Computed values

Compound	System	Theory	Shortest Ti–O bond length [angstrom]	d_max(Ti–O) [angstrom]	Bond length between surface Ti and adsorbate I [angstrom]
bare (101) surface of anatase TiO2	surface Ti atom (bonded to 5 O, and to I of the adsorbate; 0.8 Å below the adsorbate-free surface's top heavy atom; one of 3 alike) beside intact adsorbed HfI4, θ = 0.86 nm⁻²	r2SCAN+rVV10	1.85	2.03	2.82